Calculated properties

Calculations on Al₂NiY(010) surface [Cmcm] (Y termination above 2 Al) with r2SCAN yield a surface formation energy of 1.44 J/m^2.
With r2SCAN+U, we obtain for FeB₄O₇(100) surface [P2₁/m] (BO termination above 3 O) a surface formation energy of 0.45 J/m^2.
Calculations on Al₆Fe(110) surface [Cmcm] (Al termination above 2 Al) with r2SCAN yield a surface formation energy of 1.32 J/m^2.
Calculations on tetragonal Ru₂Ge₃(001) surface (a half-occupied layer of Ru termination above 2 Ge) with r2SCAN yield a surface formation energy of 2.01 J/m^2.
Calculations on Bi₂GdO₄I(102) surface [P4/mmm] (O termination above O and GdBi₂I) with r2SCAN yield a surface formation energy of 0.53 J/m^2.
With r2SCAN, we obtain for WAs₂(001) surface [C2/m] (As termination above W) a surface formation energy of 1.18 J/m^2.
Calculations on alpha-ZnP₂O₆(110) surface (O termination above P) with r2SCAN yield a surface formation energy of 0.63 J/m^2.
With r2SCAN+rVV10, we obtain for Ba₃P₂(110) surface [I4̄2d] (a half-occupied layer of Ba termination above Ba₂P₂, P, Ba, 2 P, Ba, P, Ba₂P₂, 6 Ba and Ba₂P₂) a surface formation energy of 0.74 J/m^2.
Calculations on SnNi₆Y₁₂(211) surface [Im3̄] (Y termination above a half-occupied layer of Y and Ni) with r2SCAN yield a surface formation energy of 1.18 J/m^2.
Calculations on VTa₂F₁₂(010) surface [P1̄] (a half-occupied layer of F termination above Ta, a half-occupied layer of F and V) with r2SCAN+U+rVV10 yield a surface formation energy of 0.31 J/m^2.
Calculations on the (101) surface of Pr3NbO7 [Cmcm] (ending in half a plane of O over O and O) with r2SCAN yield a surface formation energy of 0.90 J/m^2.
Calculations on AlPtY(101) surface [Pnma] (YPt termination above Y) with r2SCAN yield a surface formation energy of 1.31 J/m^2.
With r2SCAN, we obtain for the (001) surface of Ba3Zr2O7 [I4/mmm] (ending in O over Ba) a surface formation energy of 0.59 J/m^2.
With r2SCAN, we obtain for Ru₂Lu₅O₁₂(112̄) surface [C2/m] (O termination above RuO₄) a surface formation energy of 1.08 J/m^2.
Calculations on AgPt₅Si(101) surface [P4/mmm] (a half-occupied layer of Pt termination above Pt and Pt) with r2SCAN yield a surface formation energy of 1.71 J/m^2.
Calculations on GdKGeS₄(104̄) surface [P2₁] (K (out of K₂Gd₂) termination above S, a half-occupied layer of K₂Gd₂, Ge, 3 S, S, 3 S, Ge, KGd₂ (out of K₂Gd₂) and Ge) with r2SCAN+rVV10 yield a surface formation energy of 0.38 J/m^2.